Computed values

Within r2SCAN+rVV10, MeSO3H adsorbed on amorphous SiO2 with 4.1 Si-CH3 per nm² (0.69 intact molecules per nm²) (remark: not checked against measurements; one small patch, and a learned potential made the glass) is found to have an adsorbate binding energy Eb (more negative = stronger binding) of -0.77 eV.